First-principles data

r²SCAN with HSE06 band edges predicts that the Hᵢ defect in Ca4 O9 Ta2 in P2₁/c, No. 14 (in the growth environment that most promotes this defect) has a formation energy in the +1 charge state with the Fermi level at the valence band maximum of -2.06 eV and a formation energy in the -1 charge state with the Fermi level at the valence band maximum of 6.42 eV.
r²SCAN with HSE06 band edges gives Cr on Ag's site in Ag2SiO3 in P212121 (site 4a at 0.1 0.13 0.62, in equilibrium with the phases into which the crystal would decompose) (remark: further charges may be stable) a formation energy in the +2 charge state with the Fermi level at the valence band maximum of 2.17 eV and a formation energy in the +1 charge state with the Fermi level at the valence band maximum of 3.20 eV.